First-principles data

## tetragonal Cu2ZnO4 (I41/amd)
PBEsol results
average volume per atom: 10.9 Å^3/atom